compound & space group & system & method & coherence fraction κ$_C$/κ$_L$ at room temperature (MLIP, BTE, one element's mass changed) [%] & Γ$_{4ph}$/Γ$_{total}$ of heat-carrying modes (300 K, MLIP-based BTE, modified mass for one element) [%] & Λ$_{50}$ at room temperature (phonon BTE, MLIP, mass of one element changed) [nm] & lattice thermal conductivity along the a axis at room temperature from the Boltzmann transport equation using a machine learning interatomic potential, with the mass of one element altered [W m⁻¹ K⁻¹] & lattice thermal conductivity along the b axis at room temperature from the Boltzmann transport equation using a machine-learning potential with the atomic mass of one element changed [W m⁻¹ K⁻¹] & c-axis κ$_L$ at room temperature (MLIP, phonon BTE, one element's mass modified) [W m⁻¹ K⁻¹] \\
\hline
MgIn$_2$O$_4$ & Fd$\bar{3}$m & temperature: 300, mass of: In, mass: 96.0 & Boltzmann equation in PET-MAD, on a structure that the potential relaxed and DFT didn't, with In's mass set to 96 & 2.49 & 3.5 & 175.6 & 25.26 & 25.26 & 25.26 \\
kesterite Cu$_2$ZnSnS$_4$ & - & temperature: 300, mass of: Cu, mass: 54.7 & Boltzmann equation in PET-MAD, on a structure that the potential relaxed and DFT didn't, with Cu's mass set to 54.7 & 2.00 & 20.0 & 175.4 & 7.65 & 7.65 & 7.91 \\
YSnSbO$_6$ & P2$_1$/c & temperature: 300, mass of: Sn, mass: 47.9 & Boltzmann equation in PET-MAD, on a structure that the potential relaxed and DFT didn't, with Sn's mass set to 47.9 & 7.14 & 5.5 & 35.1 & 6.39 & 6.08 & 5.71 \\
CaLaAl$_3$O$_7$ & P2$_1$ & temperature: 300, mass of: Ca, mass: 87.6 & Boltzmann equation in PET-MAD, on a structure that the potential relaxed and DFT didn't, with Ca's mass set to 87.6 & 42.98 & 7.9 & 1.9 & 1.00 & 1.73 & 1.73 \\